DFT results

At the PBEsol on HSE06 geometries level, Al on Zr's site next to N on O's site in HfZrO4 (space group Pc) (polar orthorhombic phase, Hf and Zr in alternate (001) planes, charge -1, spin 1/2, on the O site with 1 Hf and 2 Zr at a mean 2.11 Å, about C1 symmetry, nucleus: Zr with 6 O at 2.02 to 2.35 Å and 1 N at 2.25 Å, 2.25 Å from the atom with the most spin) shows a quadrupole coupling eQVzz/h of ⁹¹Zr of 25.7 MHz and a net spin on the atom (in its Voronoi cell) of -0.007 electrons.
At the PBEsol on HSE06 geometries level, the C_O–C_O pair in baddeleyite (ZrO2) (charge +1, spin 1/2, on the O site with 3 Zr at a mean 2.09 Å and the O site with 3 Zr at a mean 2.09 Å, about C1 symmetry, nucleus: Zr with 5 O at 2.09 to 2.20 Å and 2 C at 2.24 to 2.33 Å, 2.33 Å from the atom with the most spin) (remark: not checked against measurements) shows a quadrupole coupling eQVzz/h of ⁹¹Zr of 32.8 MHz.